InPd₂ [C2/m], (110) slab, 14.7 Å film; BEEF-vdW; work function 4.55 eV
langasite-type Ba₃Ga₃Si₂NbO₁₄, Si-site Sb (SbSi), 1 in 4; DFT (r2SCAN); substitution energy 7.28 eV